Calculated properties

ordered Al0.75Ga0.25N (P-43m) / PET-OMat-S (machine-learned potential) / bulk modulus K 186 GPa
SnSi5 (I-4m2) / DFT-PBEsol / bulk modulus K 82 GPa
RuCo2Ni2 (R-3m) / MACE-MPA-0 (machine-learned potential) / bulk modulus K 220 GPa
Na2Li2Ta3NbO12 (R3) / MACE-MPA-0 (machine-learned potential) / bulk modulus K 97 GPa